With DFT-PBEsol, we obtain for ordered Ga1.5Al0.5O3 (Cm) (ε_[010] = +2%, uniaxial) a volume of 10.3 Å³ per atom.
With PET-OMat-S (machine-learned potential), we obtain for Ge1 Mo1 Si1 (I4mm) ((001) biaxial strain, ε = +1.5%) a volume of 14.8 Å³ per atom.
With DFT-PBEsol, we obtain for Ge2 Mg1 Sc1 (Amm2) ((001) biaxial strain, ε = +1.6%) a volume of 19.3 Å³ per atom.
With DFT-PBEsol, we obtain for Ag2 Pb1 S4 Sn1 (C2/m) a volume of 20.2 Å³ per atom.
Calculations on Al1 Ga2 O6 Sc1 (R3) with revPBE yield a volume of 10.4 Å³ per atom.
With PET-OMat-S+D3(BJ) (machine-learned potential), we obtain for C2 K2 Pt1 (P-3m1) a volume of 23.5 Å³ per atom.
With DFT-PBEsol, we obtain for GeSi5 (Imm2) (at 2 GPa) a volume of 20.0 Å³ per atom.
With PBE+D3(BJ), we obtain for ordered Mo0.5W0.5S2 (P-6m2) ((0001) biaxial strain, ε = -1%) a volume of 17.1 Å³ per atom.